With r²SCAN, we obtain for AlZn4Rh5 (space group P4/mmm) a formation energy per atom of -0.61 eV per atom. Calculations on wurtzite HgS with HSE03 yield a theoretical band gap E_g of 0.28 eV. In experiments on HgS (trigonal), the band gap is 2.0 eV (approximate value). Calculations on NbBa2O4 (space group I4/mmm) with GGA-PBEsol yield a formation energy per atom of -2.91 eV per atom. With rVV10, we obtain for C20H10I8O4 (space group P-1) a V/N of 16.1 A^3/atom. With r²SCAN, we obtain for NiAu5As (space group P4/mmm) a V/N of 17.7 A^3/atom. With PET-OMat-S (machine-learned potential), we obtain for HfMnIrRh (space group F-43m) a longitudinal sound velocity v_l (polycrystalline) of 4.278 km/s, a polycrystalline transverse sound velocity of 2.011 km/s and an elastic Debye temperature θ_D of 268.2 K. Calculations on AlGaZnS4 (space group I-4) (at a pressure of 1 GPa) with GGA-PBEsol yield a static relative permittivity of 8.6. With GGA-PBEsol, we obtain for BiPd4InSb2 (space group Cm) (ordered, space group Cm) a V/N of 20.4 A^3/atom. With SCAN+rVV10, we obtain for ZrK2PoO6 (space group Fm-3m) a V/N of 13.9 A^3/atom. Calculations on X2-Sc2SiO5 (space group C2/c) (biaxial ε_∥ = -0.75%, (001) plane) with r²SCAN yield a V/N of 11.7 A^3/atom. Calculations on MoGd2O2 (space group I4/mmm) (under uniaxial strain of +2% in the [001] direction) with r2SCAN-L yield a magnetic moment of 3.58 μB per atom. With r²SCAN, we obtain for PtNi3Mn (space group I4mm) (remark: not the ground state) a density of states N(E) averaged over approximately E_F ± 0.2 eV of 0.633 states/eV per atom, a spin polarisation in the vicinity of the Fermi level of -54.04 % and a maximum site-projected spin moment of 3.825 Bohr magnetons.